DFT results

When monoclinic Hf3ThY6Rb2O18 (space group P21/m) is calculated with r²SCAN+rVV10, the calculated Eg is 4.1 eV.

When monoclinic Ca2P2O7 (space group C2/c) is calculated with r²SCAN+rVV10, the shear modulus μ is 42 GPa and the Young's modulus of elasticity is 108 GPa.

When hexagonal SnZr2 (space group P63/mmc) is calculated with r2SCAN meta-GGA, the atomic volume is 22 Å³ per atom.

When the (001) surface of U4Zr5C9 (space group I4/mmm) is calculated with DFT (PBEsol), the work function φ is 2.8 eV.

We ran HSE06 hybrid DFT on monoclinic TaLaCaSrO6 (space group P21) and found that its magnetic moment is 0.0 Bohr magnetons per atom.

We ran r2SCAN meta-GGA on a (310)-oriented surface of cubic RhMnSc2 (space group Fm-3m) and found that its surface energy γ is 1.4 J/m2.

When rhombohedral Pd15Ba8B (space group R3m) is calculated with r2SCAN meta-GGA, the atomic volume is 22 Å³ per atom.

When triclinic Sn6BeHg5Cu12Se18S6 (space group P1) is calculated with r²SCANh, the magnetic moment is 0.0 Bohr magnetons per atom.

We ran r²SCAN+rVV10 on rhombohedral Ni3CsGe3Si (space group R-3m) (non-spin-polarized) and found that its atomic volume is 19 Å³ per atom.

We ran r2SCAN meta-GGA on monoclinic Ti2Hf5NaSi7Te7 (space group Cc) and found that its atomic volume is 24 Å³ per atom.

We ran r2SCAN meta-GGA on orthorhombic Co3Sc2Si4 (space group Cmce) and found that its lowest antisite pair formation energy is 1.69 eV.

We ran HSE06 hybrid DFT on monoclinic TaS2Br2 (space group C2/m) and found that its calculated Eg is 2.4 eV.